DFT results

Q: What does r2SCAN meta-GGA give for an O vacancy near the interface of orthorhombic Hf0.5Zr0.5O2(100) on amorphous SiO2 (1.8 Å into the orthorhombic Hf0.5Zr0.5O2 from interface 1) (remark: one site in one model; the same calculation in HSE06 missed its lab check)?
A: The ε(0/-2) − E_VBM (orthorhombic Hf0.5Zr0.5O2) is 4.33 eV.

Q: What does TASK give for an O vacancy with added H near the interface of orthorhombic Hf0.5Zr0.5O2(100) on amorphous Al2O3 (d_int = 0.0 Å (in a-Al2O3, from interface #1)) (remark: one site in one model; the passivant doesn't stay bonded at the defect; its depth differs with its charge; the same calculation in HSE06 missed its lab check)?
A: The ε(+3/+1) − E_VBM (orthorhombic Hf0.5Zr0.5O2) is 2.74 eV.